crystal	space group	case	theory	remark	result
YBiSe3	P21/m	Bi vacancy	r²SCAN+rVV10 with HSE06 band edges	-	zero-phonon energy for hole capture at a centre of charge 0 1.05 eV; dFC (hole capture, initial charge state 0) 0.94 eV; mean phonon energy ħω for hole capture at q = 0 8 meV; Huang–Rhys factor S (lower bound, hole capture, q = 0) 113.0; classical activation energy for non-radiative capture of a hole by the defect with charge 0 0.00 eV
ZrF4	P21/c	interstitial Li	r²SCAN with HSE06 band edges	further charges may be stable	zero-phonon energy for hole capture at a centre of charge 0 6.52 eV; dFC (hole capture, initial charge state 0) 1.35 eV; mean phonon energy ħω for hole capture at q = 0 70 meV; Huang–Rhys factor S (lower bound, hole capture, q = 0) 19.2; classical activation energy for non-radiative capture of a hole by the defect with charge 0 4.98 eV; PL peak position for radiative hole capture by the 0 charge state 5.18 eV
Na4CdU3N8	R-3m	indium incorporated on the cadmium sublattice	r²SCAN with HSE06 band edges	further charges may be stable	zero-phonon energy for hole capture at a centre of charge 0 1.92 eV; dFC (hole capture, initial charge state 0) 0.39 eV; mean phonon energy ħω for hole capture at q = 0 74 meV; Huang–Rhys factor S (lower bound, hole capture, q = 0) 5.2; classical activation energy for non-radiative capture of a hole by the defect with charge 0 1.52 eV; PL peak position for radiative hole capture by the 0 charge state 1.53 eV
eulytite-type Bi4Ge3O12	-	nickel incorporated on the germanium sublattice	r²SCAN with HSE06 band edges	further charges may be stable	zero-phonon energy for hole capture at a centre of charge -2 2.56 eV; dFC (hole capture, initial charge state -2) 0.94 eV; mean phonon energy ħω for hole capture at q = -2 53 meV; Huang–Rhys factor S (lower bound, hole capture, q = -2) 17.7; classical activation energy for non-radiative capture of a hole by the defect with charge -2 0.69 eV; PL peak position for radiative hole capture by the -2 charge state 1.61 eV
PbUO4	Pbcm	interstitial Pb	r²SCAN with HSE06 band edges	further charges may be stable	ZPL (e⁻ capture at q = +4) 2.23 eV; reorganization energy for electron capture by the q = +4 defect 0.58 eV; average vibrational quantum for electron capture by a centre of charge +4 59 meV; lower-bound estimate of the Huang–Rhys parameter S for electron trapping in charge state +4 9.9; classical energy barrier to non-radiative electron capture by the defect in charge state +4 1.16 eV; PL peak position for radiative electron capture by the +4 charge state 1.65 eV
Sb2S3	C2/m	antimony self-interstitial	r²SCAN+rVV10 with HSE06 band edges	further charges may be stable	ZPL (e⁻ capture at q = +2) 1.18 eV; reorganization energy for electron capture by the q = +2 defect 0.98 eV
wurtzite ZnTe	-	tellurium vacancy	r²SCAN+rVV10 with HSE06 band edges	further charges may be stable	zero-phonon energy for hole capture at a centre of charge +1 1.20 eV; dFC (hole capture, initial charge state +1) 0.86 eV; mean phonon energy ħω for hole capture at q = +1 11 meV; Huang–Rhys factor S (lower bound, hole capture, q = +1) 74.5; classical activation energy for non-radiative capture of a hole by the defect with charge +1 0.04 eV
m-ZrO2	-	chlorine incorporated on the oxygen sublattice, at (0.43, 0.17, 0.66) on a 4e lattice site	r²SCAN with HSE06 band edges	further charges may be stable	zero-phonon energy for hole capture at a centre of charge 0 4.81 eV; dFC (hole capture, initial charge state 0) 0.73 eV; mean phonon energy ħω for hole capture at q = 0 67 meV; Huang–Rhys factor S (lower bound, hole capture, q = 0) 10.9; classical activation energy for non-radiative capture of a hole by the defect with charge 0 5.73 eV; PL peak position for radiative hole capture by the 0 charge state 4.08 eV